- H_i near the Al<sub>2</sub>O<sub>3</sub>/GaAs(001) interface with As termination, 3.5 Å into the amorphous Al2O3 from interface 2, the lower As-terminated (001) face of GaAs against Al2O3, bonded to 1 O at charge +1, bonded to 1 Al at charge -1: r²SCAN (remark: one site in one model; one charge is only metastable; its depth differs with its charge; the same calculation in HSE06 missed its lab check) transition level above valence band of GaAs (+1/-1) -0.07 eV
- an As vacancy near the interface of HfO2 on Ga-terminated GaAs(001), 7.6 Å into the GaAs from interface 1, the upper cation-terminated (001) face of GaAs against HfO2, at a site bonded to 4 Ga: HISS (remark: one site in one model; the defect moves or rebonds away from this site; the same calculation in HSE06 missed its lab check) transition level above valence band of GaAs (-1/-3) 1.27 eV